Calculated properties

Pt-Ni compound PtNi₂ in #141, (0 0 1) surface plane, film thickness 5.5 Å | DFT (PBEsol) | DOS near E_F (about ±0.2 eV): 1.521 states/eV per atom | largest local spin magnetic moment μ_spin: 0.833 μB
Hf-Ta-Mo compound HfTa₅Mo₆ in #71, (0 0 1) surface plane, film thickness 6.8 Å | hybrid DFT (HSE06) | DOS near E_F (about ±0.2 eV): 0.760 states/eV per atom
ScZrP2 in R-3m, (11-20) surface, 5.5 Å film | r2SCAN+SOC | DOS near E_F (about ±0.2 eV): 0.356 states/eV per atom
W-Cr compound WCr₂, slab model of the (101̄0) surface, thickness of about 8 Å, with substitution of the outermost Cr by Mo | DFT (r2SCAN) | DOS near E_F (about ±0.2 eV): 1.030 states/eV per atom
nickel nitride (Ni₈N) in #225 | DFT-LDA | DOS near E_F (about ±0.2 eV): 1.411 states/eV per atom | near-E_F spin polarization: -48.84 % | largest local spin magnetic moment μ_spin: 0.679 μB
Co-Cu-Al compound Co₃CuAl₂ in #99, (1 1 0) surface plane, film thickness 3.9 Å | r2SCAN+rVV10 | DOS near E_F (about ±0.2 eV): 0.491 states/eV per atom | largest local spin magnetic moment μ_spin: 1.797 μB
Sr₆N₂OF₃ in #12, (0 1 0) surface plane, film thickness 11.1 Å | DFT (r2SCAN) (remark: doubtful: the average over energy may be far from the value at the Fermi level itself, and can even change the other way) | DOS near E_F (about ±0.2 eV): 0.182 states/eV per atom
zirconium cobalt phosphide (ZrCo₂P₂) in #139, (1 0 0) surface plane, film thickness 7.3 Å | DFT (r2SCAN) | DOS near E_F (about ±0.2 eV): 0.625 states/eV per atom | near-E_F spin polarization: -9.11 % | largest local spin magnetic moment μ_spin: 0.347 μB
Ta5Ru, (010) film, about 14 Å thick ({110} on the underlying cubic axes), with Nb for the outermost Ta | DFT (PBEsol) | DOS near E_F (about ±0.2 eV): 0.889 states/eV per atom
Y4SiAs2Se in I-4m2, (100) surface, 11.5 Å film | r2SCAN+D3(BJ) | DOS near E_F (about ±0.2 eV): 0.113 states/eV per atom
Ag-Al compound AgAl₃ in #59 | v2-sregTM | DOS near E_F (about ±0.2 eV): 0.296 states/eV per atom
Zr-Ru-Fe compound Zr₅RuFe₄ in #123, (1 1 0) surface plane, film thickness 4.5 Å | DFT (r2SCAN) | DOS near E_F (about ±0.2 eV): 1.037 states/eV per atom | near-E_F spin polarization: -46.84 % | largest local spin magnetic moment μ_spin: 2.519 μB
HfAuAg in P4/mmm, (110) surface, 5.0 Å film | vdW-DF | DOS near E_F (about ±0.2 eV): 0.699 states/eV per atom
Pd-Au-In compound PdAu₂In₆ in #71, (0 0 1) surface plane, film thickness 6.9 Å | DFT (PBEsol) | DOS near E_F (about ±0.2 eV): 0.475 states/eV per atom
iridium nickel germanide (Ir₂NiGe₄), slab model of the (001) surface, approximately 11 Å thick, indexed in the ordered unit cell, with Co on the outermost Ir sites | DFT (r2SCAN) | DOS near E_F (about ±0.2 eV): 0.519 states/eV per atom
Ag-Cu compound AgCu₂, slab model of the (112̄0) surface, ~8 Å thick ({211} of the parent cubic lattice) | DFT (PBEsol) | DOS near E_F (about ±0.2 eV): 0.288 states/eV per atom